Relaxed structures from a DFT study of Ti on Al's site in InAlP2 (P-4m2)

They can include metastable forms and reference structures, such as a clean host or a free molecule. Learned potentials proposed many of the starting structures, and made any amorphous part.

A periodic cell (Al11In12P24Ti, charge +1), relaxed in r2SCAN with forces of up to 0.16 eV/Å left:
48
Lattice="-4.0164 -8.0328 -5.6938 4.0164 -8.0328 5.6938 -8.0328 4.0164 5.6938" pbc="T T T"
Al -6.065 -6.021 -2.831
Ti -2.012 -6.029 -2.841
P -2.01 -8.062 -1.575
P -6.028 -8.036 -1.556
P -2.02 -3.995 -1.574
P -2.01 -12.068 -1.543
P -6.03 -4.005 -1.549
In -4.034 -8.034 0.005
In -8.04 -4.032 0.001
In -4.041 -4.022 0.016
P -4.014 -10.041 1.547
P -4.012 -6.031 1.548
P -0.009 -6.033 1.546
P -4.004 -2.006 1.544
P -0.013 -14.054 1.579
P -0.013 -10.042 1.551
P -8.026 -6.028 1.554
P -8.025 -2 1.582
P -0.008 -2.013 1.552
Al -6.025 -10.034 2.837
Al -2.019 -10.031 2.85
Al -10.04 -6.07 2.823
Al -6.018 -6.028 2.846
Al -2.012 -6.025 2.852
Al -5.987 -2.006 2.865
Al -2.01 -2.013 2.852
P -6.017 -12.036 4.142
P -6.015 -8.035 4.143
P -2.006 -8.032 4.149
P 2.005 -8.014 4.15
P -6.015 -4.021 4.136
P -2.007 -4.018 4.14
P -6.025 0.008 4.142
In -8.021 -8.015 5.677
In -4.013 -8.003 5.689
In -0.003 -8.025 5.7
In -8.01 -4.017 5.688
In -4.008 -4.012 5.69
In -0.007 -4.014 5.694
In -8.022 -0.005 5.699
In -4.016 -0.001 5.693
In -8.023 3.997 5.68
P -0.014 -6.017 7.243
P -4.016 -2.007 7.239
P -4.015 -6.014 7.253
Al -6.03 -5.983 8.52
Al -2.009 -6.017 8.546
Al -6.023 -2.008 8.525

A periodic cell (Al11In12P24Ti, charge -1, atomic moments summing to 1.5 μB), relaxed in r2SCAN:
48
Lattice="-4.0164 -8.0328 -5.6938 4.0164 -8.0328 5.6938 -8.0328 4.0164 5.6938" pbc="T T T"
Al -6.064 -6.032 -2.87
Al -2 -10.064 -2.829
P -2.02 -12.069 -1.564
P -6.023 -4.029 -1.569
P -2.008 -8.116 -1.519
P -6.028 -8.033 -1.55
P -2.01 -3.938 -1.524
In -0.02 -12.064 -0.001
In -0.006 -8.057 -0.005
In -8.028 -8.025 0.006
In -4.006 -8.049 0.003
In -8.007 -4.004 0.003
In -4.008 -3.991 -0.005
In -0.015 -3.986 0.001
P -0.087 -14.057 1.524
P -4.016 -6.019 1.541
P 0.004 -6.023 1.527
P -7.942 -2.004 1.524
P -0.004 -10.051 1.552
P -4.035 -10.049 1.569
P -8.025 -6.024 1.558
P -3.986 -1.995 1.562
P 0.019 -1.995 1.561
Al -2.01 -10.049 2.842
Al -6.014 -6.026 2.85
Al -1.998 -6.021 2.822
Al 1.996 -6.025 2.834
Ti -10.036 -2.013 2.85
Al -5.987 -1.997 2.838
Al -1.982 -2.001 2.847
Al -6.034 -10.047 2.872
Al 1.991 -10.021 2.862
P -2.003 -8.026 4.116
P 1.994 -8.015 4.126
P -6.013 -4.013 4.139
P -2.005 -4.018 4.13
P -6.033 -12.054 4.163
P -6.02 -8.031 4.153
P -6.023 0.007 4.153
In -3.99 -8.037 5.699
In -0.004 -8.032 5.689
In 3.989 -8.019 5.696
In -4.011 -4.016 5.694
In -0.002 -4.016 5.695
P -0.046 -6.025 7.244
P -4.033 -6.015 7.25
P -4.016 -2.006 7.25
Al -2.035 -6.021 8.553

A periodic cell (Al11In12P24Ti, atomic moments summing to 0.8 μB), relaxed in r2SCAN:
48
Lattice="-4.0164 -8.0328 -5.6938 4.0164 -8.0328 5.6938 -8.0328 4.0164 5.6938" pbc="T T T"
Al -6.078 -6.026 -2.842
Ti -2.009 -6.028 -2.848
P -2.012 -12.075 -1.554
P -6.03 -8.038 -1.553
P -6.033 -4.014 -1.552
P -2.012 -3.946 -1.55
P -2.014 -8.108 -1.548
In -0.003 -12.048 -0.005
In -8.028 -8.029 0.006
In -4.022 -8.042 0.004
In -8.029 -4.015 0.01
In -4.023 -4.01 0.003
P -0.013 -10.041 1.547
P -4.009 -6.025 1.544
P -0.004 -6.027 1.533
P -3.986 -2 1.548
P -0.078 -14.057 1.55
P -4.027 -10.048 1.555
P -8.02 -6.026 1.558
P -7.959 -1.996 1.553
P 0.009 -2.008 1.552
Al -2.017 -10.042 2.845
Al 1.994 -10 2.841
Al -10.033 -6.067 2.842
Al -6.011 -6.027 2.849
Al -2.002 -6.024 2.84
Al -1.99 -2.009 2.846
Al -6.031 -10.041 2.853
Al -5.973 -2.003 2.852
P -6.02 -8.034 4.147
P -2.006 -8.032 4.132
P 1.999 -8.01 4.139
P -6.01 -4.018 4.139
P -2.002 -4.018 4.133
P -6.017 0.005 4.147
P -6.027 -12.041 4.154
In -4.005 -8.018 5.695
In -0.004 -8.025 5.694
In 4.006 -8.035 5.691
In -8.026 -4.024 5.683
In -4.005 -4.014 5.693
In -0.001 -4.021 5.696
In -8.031 0.008 5.691
P -0.04 -6.022 7.25
P -4.017 -2.006 7.245
P -4.026 -6.011 7.251
Al -6.03 -2.01 8.525
Al -2.029 -6.018 8.554

A periodic cell (Al23In24P48Ti, charge +1), relaxed in r2SCAN:
96
Lattice="0 8.0328 11.3876 8.0328 -12.0491 0 8.0328 12.0491 0" pbc="T T T"
In 8.04 0 0
In 12.046 0.002 0
In 8.039 4.017 0.001
In 12.045 4.019 0.002
P 8.03 -6.024 1.55
P 8.032 -2.008 1.547
P 12.052 -2.008 1.545
P 8.042 2.008 1.547
P 12.041 2.009 1.548
P 4.023 6.026 1.548
P 8.034 6.023 1.548
P 8.029 10.04 1.548
P 8.016 -10.041 1.554
P 4.02 -2.012 1.551
P 4.031 2.011 1.562
P 12.049 6.024 1.55
Al 6.019 -6.02 2.846
Al 10.042 -5.986 2.826
Al 6.03 -2.013 2.846
Al 10.041 -2.003 2.837
Al 6.03 6.029 2.846
Al 10.04 6.02 2.843
Al 6.019 10.036 2.845
Al 10.04 10.003 2.828
Ti 2.003 2.01 2.857
Al 6.062 2.011 2.864
Al 10.04 2.01 2.853
Al 14.019 2.009 2.863
P 6.027 -4.017 4.142
P 10.044 -4.006 4.14
P 2.007 -0.026 4.143
P 6.032 -0.003 4.138
P 10.043 -0.002 4.137
P 14.054 -0.004 4.139
P 2.01 4.044 4.146
P 6.032 4.021 4.143
P 10.043 4.019 4.143
P 14.055 4.02 4.141
P 6.027 8.033 4.141
P 10.043 8.023 4.145
In 8.035 -4.011 5.688
In 4.048 0.002 5.707
In 8.043 0.002 5.695
In 12.042 0.001 5.695
In 4.05 4.016 5.713
In 8.042 4.017 5.701
In 12.044 4.015 5.699
In 16.036 4.018 5.711
In 4.02 8.039 5.689
In 8.033 8.029 5.692
In 12.053 8.028 5.692
In 8.001 12.05 5.712
P 8.032 -6.018 7.241
P 8.034 -2.008 7.24
P 4.016 2.007 7.248
P 8.031 2.006 7.244
P 12.051 2.005 7.244
P 4.018 6.032 7.24
P 8.033 6.026 7.245
P 12.048 6.024 7.243
P 4.017 10.041 7.242
P 8.034 10.035 7.244
P 12.05 10.039 7.239
P 8.034 14.057 7.248
Al 6.03 -2.006 8.536
Al 10.041 -2.009 8.531
Al 6.03 2.01 8.546
Al 10.04 2.013 8.535
Al 2.008 6.018 8.534
Al 6.026 6.021 8.541
Al 10.04 6.026 8.542
Al 14.053 6.02 8.539
Al 6.02 10.039 8.539
Al 10.042 10.043 8.54
Al 6.018 14.059 8.545
Al 10.04 14.058 8.546
P 6.022 -0.004 9.839
P 10.043 -0.003 9.829
P 2.01 4.018 9.833
P 6.025 4.017 9.838
P 10.042 4.015 9.833
P 14.061 4.016 9.837
P 2.011 8.034 9.828
P 6.026 8.034 9.841
P 10.044 8.036 9.832
P 14.057 8.037 9.835
P 6.031 12.044 9.837
P 10.043 12.049 9.832
In 8.038 0.029 11.368
In 4.017 4.01 11.384
In 8.036 4.022 11.382
In 12.049 4.023 11.38
In 4.014 8.005 11.373
In 4.016 12.077 11.369
In 8.035 16.058 11.384
In 8.038 20.056 11.367

A periodic cell (Al23In24P48Ti, charge -1, atomic moments summing to 1.5 μB), relaxed in r2SCAN:
96
Lattice="0 8.0328 11.3876 8.0328 -12.0491 0 8.0328 12.0491 0" pbc="T T T"
In 8.012 -8.039 0.003
In 8.03 -4.017 0.002
In 12.055 -4.02 0.001
In 4.037 0.008 0.012
In 12.053 0.006 0
In 16.049 0.005 0.008
In 4.044 4.006 0.006
P 7.933 -10.04 1.523
P 8.032 -2.003 1.549
P 12.046 -2.005 1.548
P 4.093 2.009 1.533
P 8.056 2.011 1.544
P 12.014 2.011 1.546
P 8.032 6.016 1.542
P 12.049 6.019 1.542
P 8.032 -6.016 1.552
P 4.013 -2.021 1.553
P 4.014 6.032 1.551
P 8.034 10.029 1.553
Al 6.022 -6.03 2.846
Al 6.02 -2.007 2.849
Al 10.038 -1.984 2.848
Ti 1.99 2.011 2.848
Al 6.052 2.009 2.826
Al 10.034 2.005 2.847
Al 14.015 2.007 2.829
Al 6.022 6.021 2.844
Al 10.039 5.996 2.84
Al 6.024 10.043 2.847
Al 10.04 -5.977 2.865
Al 10.04 9.994 2.868
P 6.025 -4.019 4.143
P 6.031 0.002 4.141
P 14.056 0 4.142
P 6.03 4.015 4.138
P 10.042 4.002 4.143
P 14.053 4.013 4.14
P 6.024 8.031 4.142
P 10.04 7.982 4.144
P 10.042 -3.971 4.15
P 10.042 0.01 4.153
P 2.014 4.113 4.159
P 10.042 11.956 4.161
In 8.051 -8.001 5.683
In 8.033 -4.015 5.701
In 4.004 -0.018 5.688
In 8.026 -0.004 5.698
In 12.058 -0.003 5.697
In 4.005 4.048 5.687
In 8.03 4.013 5.689
In 12.052 4.015 5.689
In 4.017 8.037 5.702
In 8.033 8.026 5.696
In 12.047 8.028 5.695
In 8.048 12.029 5.693
P 4.01 2.015 7.22
P 8.032 2.008 7.246
P 12.047 2.009 7.244
P 8.034 6.014 7.245
P 12.043 6.017 7.245
P 8.035 14.068 7.22
P 8.026 -6.013 7.264
P 8.036 -2.008 7.254
P 4.021 6.038 7.264
P 4.011 10.043 7.255
P 8.024 10.024 7.255
P 12.054 10.028 7.253
Al 6.023 -2.014 8.545
Al 6.007 2.011 8.523
Al 10.04 1.999 8.548
Al 6.029 6.027 8.543
Al 10.038 6.02 8.543
Al 14.048 6.026 8.541
Al 6.022 10.033 8.544
Al 10.039 10.036 8.538
Al 6.037 14.061 8.52
Al 10.038 14.061 8.521
Al 10.039 -2.008 8.561
Al 2.006 6.037 8.555
P 6.017 0.009 9.815
P 2.007 4.013 9.833
P 6.027 4.014 9.828
P 10.042 4.012 9.838
P 14.057 4.014 9.826
P 6.033 8.024 9.831
P 10.044 8.029 9.836
P 14.05 8.025 9.828
P 6.033 12.058 9.809
P 10.041 12.053 9.823
P 10.044 0.001 9.852
P 2.01 8.035 9.856
In 4.018 4.018 11.384
In 8.031 8.038 11.386
In 8.029 12.045 11.374
In 12.051 12.046 11.376
In 8.03 16.066 11.385

A periodic cell (Al23In24P48Ti, atomic moments summing to 0.8 μB), relaxed in r2SCAN:
96
Lattice="0 8.0328 11.3876 8.0328 -12.0491 0 8.0328 12.0491 0" pbc="T T T"
In 8.023 -8.027 0.003
In 4.024 -0.004 0.006
In 12.048 0.006 -0.001
In 16.058 -0.006 0
In 12.049 4.012 0
P 7.965 -10.045 1.545
P 8.035 -2.005 1.543
P 12.051 -2.003 1.545
P 8.056 2.01 1.548
P 4.021 6.03 1.547
P 8.031 6.02 1.545
P 12.046 6.021 1.546
P 8.032 10.032 1.549
P 8.035 -6.019 1.555
P 4.016 -2.013 1.556
P 4.083 2.012 1.551
P 12.029 2.008 1.55
Al 6.021 -6.024 2.844
Al 10.045 -5.973 2.849
Al 6.029 -2.009 2.845
Al 10.041 -1.983 2.84
Al 6.066 2.009 2.845
Al 10.041 2.007 2.85
Al 14.017 2.009 2.846
Al 6.026 6.025 2.849
Al 10.037 5.999 2.841
Al 6.023 10.041 2.847
Ti 2.003 2.01 2.852
Al 10.038 9.991 2.852
P 6.028 -4.017 4.142
P 10.043 -3.974 4.141
P 2.007 -0.075 4.148
P 6.034 -0.001 4.142
P 10.044 0.009 4.149
P 14.052 0 4.143
P 6.036 4.016 4.143
P 10.042 4.005 4.149
P 14.05 4.018 4.141
P 2.014 4.094 4.147
P 6.027 8.033 4.143
P 10.042 7.991 4.142
In 8.03 -8.019 5.688
In 8.037 -4.014 5.694
In 4.023 -0.007 5.691
In 8.037 -0.005 5.7
In 12.051 -0.005 5.701
In 4.025 4.032 5.694
In 8.036 4.021 5.7
In 12.048 4.018 5.699
In 4.016 8.037 5.691
In 8.036 8.03 5.692
In 12.05 8.026 5.691
In 8.027 12.036 5.696
P 8.032 -6.02 7.25
P 4.012 2.012 7.228
P 8.037 2.007 7.244
P 12.047 2.007 7.246
P 4.018 6.035 7.249
P 8.034 6.027 7.248
P 12.048 6.024 7.247
P 12.055 10.034 7.243
P 8.04 14.061 7.225
P 8.036 -2.013 7.251
P 4.017 10.036 7.25
P 8.026 10.031 7.252
Al 6.026 -2.006 8.543
Al 10.043 -2.008 8.548
Al 6.02 2.01 8.528
Al 10.041 2.002 8.548
Al 2.009 6.03 8.546
Al 6.025 6.022 8.541
Al 10.04 6.024 8.543
Al 14.054 6.021 8.541
Al 6.021 10.038 8.55
Al 10.041 10.042 8.536
Al 6.032 14.059 8.527
Al 10.041 14.06 8.532
P 6.02 0.007 9.83
P 2.012 4.016 9.834
P 6.024 4.012 9.83
P 10.042 4.014 9.837
P 14.061 4.011 9.83
P 2.01 8.038 9.848
P 6.027 8.026 9.84
P 10.044 8.034 9.831
P 14.055 8.032 9.831
P 6.036 12.057 9.829
P 10.046 12.053 9.828
P 10.04 -0.005 9.851
In 4.021 4.017 11.386
In 8.03 4.015 11.384
In 12.055 4.019 11.385
In 8.037 8.039 11.386
In 8.041 12.047 11.385
In 4.031 12.055 11.386
In 8.033 16.063 11.384

A periodic cell (Al11In12P24Ti, charge +1), relaxed in HSE06:
48
Lattice="-4.0164 -8.0328 -5.6938 4.0164 -8.0328 5.6938 -8.0328 4.0164 5.6938" pbc="T T T"
Al -6.064 -6.021 -2.821
Ti -2.008 -6.027 -2.843
P -2.015 -8.061 -1.561
P -6.031 -8.041 -1.557
P -2.016 -3.995 -1.561
P -2.011 -12.061 -1.545
P -6.031 -4.001 -1.545
In -4.049 -8.031 0.013
In -8.043 -4.039 -0.005
In -4.047 -4.02 0.022
P -4.016 -10.042 1.541
P -0.013 -10.037 1.544
P -8.026 -6.031 1.547
P -4.011 -6.027 1.55
P -0.004 -6.029 1.548
P -4.01 -2.002 1.543
P -0.008 -2.015 1.545
P -0.018 -14.054 1.567
P -8.019 -2 1.564
Al -6.025 -10.036 2.838
Al -2.019 -10.031 2.847
Al -10.04 -6.064 2.82
Al -6.02 -6.026 2.846
Al -2.01 -2.018 2.849
Al -2.009 -6.027 2.854
Al -5.99 -2.007 2.872
P -6.024 -12.039 4.142
P -6.021 -8.035 4.141
P -6.013 -4.022 4.143
P -2.004 -4.02 4.141
P -6.019 0.009 4.143
P -2.008 -8.035 4.151
P 2.005 -8.022 4.151
In -8.023 -8.007 5.674
In -4.019 -7.995 5.684
In -0.002 -8.024 5.699
In -8.005 -4.009 5.697
In -4.003 -4.008 5.693
In -0.004 -4.017 5.694
In -8.008 -0.011 5.702
In -4.013 -0.006 5.695
In -8.026 3.99 5.677
P -4.014 -6.011 7.246
P -0.009 -6.02 7.242
P -4.017 -2.006 7.241
Al -6.028 -5.988 8.515
Al -2.007 -6.018 8.544
Al -6.02 -2.01 8.533

A periodic cell (Al11In12P24Ti, net moment 1 μB), relaxed in HSE06:
48
Lattice="-4.0164 -8.0328 -5.6938 4.0164 -8.0328 5.6938 -8.0328 4.0164 5.6938" pbc="T T T"
Al -6.079 -6.027 -2.85
Ti -2.01 -6.027 -2.845
P -2.015 -12.074 -1.551
P -6.028 -4.019 -1.552
P -2.016 -8.111 -1.541
P -6.025 -8.034 -1.549
P -2.012 -3.94 -1.546
In -0.006 -12.05 -0.008
In -8.026 -8.032 0.003
In -4.022 -8.045 0.008
In -8.024 -4.01 0.008
In -4.022 -4.009 0.003
In -0.003 -4.005 0
P -0.08 -14.057 1.544
P -0.01 -10.047 1.543
P -8.024 -6.025 1.547
P -4.015 -6.026 1.539
P -0.001 -6.027 1.527
P -3.981 -2.004 1.548
P 0.013 -2.004 1.548
P -4.026 -10.046 1.557
P -7.954 -1.994 1.55
Al -2.014 -10.041 2.848
Al 1.995 -10 2.841
Al -10.033 -6.066 2.845
Al -6.017 -6.025 2.85
Al -2.003 -6.022 2.834
Al -1.985 -2.009 2.849
Al -6.03 -10.043 2.859
Al -5.971 -2.001 2.852
P -2.005 -8.026 4.134
P 1.996 -8.01 4.141
P -6.013 -4.015 4.144
P -2.003 -4.019 4.138
P -6.027 -12.046 4.163
P -6.02 -8.033 4.153
P -6.022 0.006 4.154
In -4.002 -8.022 5.693
In -0.006 -8.03 5.696
In 4.002 -8.033 5.69
In -8.028 -4.028 5.686
In -4.005 -4.014 5.692
In -0.003 -4.015 5.696
P -4.027 -6.015 7.241
P -0.044 -6.021 7.24
P -4.014 -2.008 7.241
Al -6.028 -2.01 8.526
Al -2.031 -6.02 8.553

A periodic cell (Al11In12P24Ti, charge -1, net moment 2 μB), relaxed in HSE06:
48
Lattice="-4.0164 -8.0328 -5.6938 4.0164 -8.0328 5.6938 -8.0328 4.0164 5.6938" pbc="T T T"
Al -6.07 -6.033 -2.887
Al -1.995 -10.066 -2.821
P -2.023 -12.076 -1.566
P -6.017 -4.039 -1.569
P -2.007 -8.129 -1.504
P -6.024 -8.024 -1.544
P -2.012 -3.922 -1.509
In -0.029 -12.061 -0.004
In -4.015 -12.049 0.002
In -4.005 -8.058 0.008
In -0.007 -8.065 0.002
In -8.029 -8.023 0.003
In -7.998 -4.002 0.002
In -4.01 -3.988 -0.001
In -0.015 -3.976 0.003
P -0.101 -14.059 1.504
P -4.016 -6.022 1.533
P -0.001 -6.019 1.513
P -7.926 -2.001 1.511
P -4.035 -10.055 1.57
P 0.005 -10.058 1.557
P -8.023 -6.02 1.553
P -3.976 -1.991 1.56
P 0.026 -1.99 1.564
Al -2.007 -10.054 2.845
Al -1.999 -6.017 2.823
Al 1.993 -6.026 2.825
Ti -10.038 -2.012 2.849
Al -5.981 -1.999 2.833
Al -6.036 -10.047 2.872
Al 1.997 -10.015 2.871
Al -6.013 -6.025 2.852
Al -1.976 -1.997 2.853
P -2 -8.024 4.114
P 1.99 -8.007 4.13
P -6.02 -4.011 4.145
P -2.004 -4.015 4.14
P -6.028 -12.05 4.173
P -6.026 -8.031 4.159
P -6.027 0.002 4.156
In -3.988 -8.04 5.69
In -0.007 -8.03 5.689
In 3.985 -8.024 5.693
In -4.014 -4.021 5.693
P -4.035 -6.024 7.24
P -0.063 -6.024 7.239
P -4.016 -2.007 7.239
Al -2.044 -6.019 8.559

A periodic cell (Al11In12P24Ti, charge +1), relaxed in DD-RSH-CAM:
48
Lattice="-4.0164 -8.0328 -5.6938 4.0164 -8.0328 5.6938 -8.0328 4.0164 5.6938" pbc="T T T"
Al -6.063 -6.021 -2.82
Ti -2.009 -6.027 -2.843
P -2.01 -12.061 -1.55
P -2.016 -8.057 -1.569
P -6.031 -8.041 -1.563
P -6.031 -4.001 -1.551
P -2.017 -3.998 -1.568
In -4.048 -8.03 0.013
In -8.043 -4.038 -0.005
In -4.046 -4.021 0.022
P -4.016 -10.042 1.546
P -4.011 -2.003 1.548
P -0.016 -14.054 1.574
P -0.013 -10.038 1.55
P -8.026 -6.031 1.553
P -4.012 -6.027 1.556
P -0.004 -6.029 1.554
P -8.022 -2 1.571
P -0.009 -2.015 1.55
Al -6.025 -10.036 2.838
Al -2.019 -10.031 2.847
Al -10.04 -6.064 2.82
Al -6.02 -6.027 2.847
Al -2.011 -2.018 2.85
Al -2.008 -6.027 2.854
Al -5.991 -2.007 2.873
P -6.023 -12.038 4.136
P -6.021 -8.035 4.135
P -2.008 -8.035 4.145
P 2.005 -8.023 4.145
P -6.014 -4.022 4.137
P -2.004 -4.02 4.136
P -6.019 0.009 4.137
In -8.022 -8.008 5.674
In -4.019 -7.995 5.684
In -0.002 -8.024 5.698
In -8.005 -4.009 5.696
In -4.003 -4.009 5.693
In -0.004 -4.017 5.694
In -8.009 -0.012 5.702
In -4.013 -0.006 5.695
In -8.025 3.991 5.678
P -0.008 -6.02 7.248
P -4.017 -2.006 7.246
P -4.013 -6.011 7.252
Al -6.028 -5.989 8.515
Al -2.007 -6.018 8.544
Al -6.02 -2.01 8.534

A periodic cell (Al11In12P24Ti, net moment 1 μB), relaxed in DD-RSH-CAM:
48
Lattice="-4.0164 -8.0328 -5.6938 4.0164 -8.0328 5.6938 -8.0328 4.0164 5.6938" pbc="T T T"
Al -6.085 -6.028 -2.85
Ti -2.011 -6.027 -2.845
P -2.016 -12.077 -1.556
P -6.025 -8.034 -1.554
P -6.027 -4.02 -1.559
P -2.015 -8.121 -1.544
P -2.014 -3.93 -1.549
In -0.008 -12.049 -0.009
In -8.026 -8.032 0.003
In -4.022 -8.046 0.008
In -8.021 -4.01 0.007
In -4.023 -4.007 0.004
In -0.003 -4.005 0
P -0.09 -14.056 1.547
P -0.009 -10.048 1.55
P -4.015 -6.026 1.544
P -0.002 -6.028 1.531
P -4.027 -10.047 1.564
P -8.024 -6.025 1.553
P -7.945 -1.996 1.554
P -3.979 -2.003 1.554
P 0.014 -2.004 1.553
Al -2.014 -10.041 2.849
Al 1.996 -9.994 2.841
Al -10.032 -6.071 2.845
Al -2.003 -6.022 2.834
Al -6.031 -10.043 2.86
Al -6.017 -6.025 2.85
Al -5.966 -2.001 2.854
Al -1.983 -2.009 2.851
P -6.019 -8.033 4.148
P -2.005 -8.026 4.127
P 1.996 -8.007 4.137
P -6.013 -4.015 4.139
P -2.002 -4.02 4.132
P -6.022 0.006 4.149
P -6.027 -12.045 4.158
In -4 -8.022 5.692
In -0.006 -8.03 5.695
In 4.001 -8.033 5.69
In -8.027 -4.03 5.687
In -4.005 -4.013 5.691
In -0.003 -4.015 5.696
P -4.028 -6.015 7.246
P -0.048 -6.021 7.244
P -4.014 -2.008 7.246
Al -6.028 -2.01 8.525
Al -2.033 -6.019 8.554

A periodic cell (Al11In12P24Ti, charge -1, net moment 2 μB), relaxed in DD-RSH-CAM:
48
Lattice="-4.0164 -8.0328 -5.6938 4.0164 -8.0328 5.6938 -8.0328 4.0164 5.6938" pbc="T T T"
Al -6.078 -6.034 -2.889
Al -1.994 -10.072 -2.819
P -2.025 -12.08 -1.571
P -6.016 -4.041 -1.577
P -2.007 -8.145 -1.499
P -6.024 -8.023 -1.549
P -2.012 -3.906 -1.505
In -0.031 -12.059 -0.006
In -4.015 -12.049 0.003
In -4.007 -8.061 0.011
In -0.005 -8.068 0.004
In -8.028 -8.023 0.003
In -7.996 -4.004 -0.001
In -4.013 -3.986 0.002
In -0.013 -3.974 0.005
P -0.118 -14.059 1.5
P -4.017 -6.022 1.539
P -0.002 -6.02 1.517
P -7.909 -2.001 1.507
P -4.036 -10.057 1.579
P 0.006 -10.06 1.564
P -8.023 -6.021 1.558
P -3.97 -1.99 1.567
P 0.029 -1.99 1.571
Al -2.007 -10.054 2.845
Al -1.999 -6.016 2.822
Ti -10.038 -2.012 2.848
Al -5.974 -1.999 2.833
Al -6.037 -10.047 2.874
Al 1.997 -10.009 2.873
Al -6.014 -6.025 2.852
Al -1.972 -1.997 2.855
P -1.998 -8.023 4.106
P 1.989 -8.002 4.125
P -6.019 -4.01 4.14
P -2.003 -4.015 4.134
P -6.028 -12.051 4.168
P -6.025 -8.03 4.154
P -6.026 0.002 4.151
In -3.984 -8.038 5.687
In -0.007 -8.03 5.689
In 3.983 -8.026 5.691
In -4.013 -4.021 5.692
P -4.037 -6.023 7.245
P -0.07 -6.024 7.243
P -4.015 -2.008 7.244
Al -6.04 -2.01 8.516
Al -2.048 -6.02 8.561
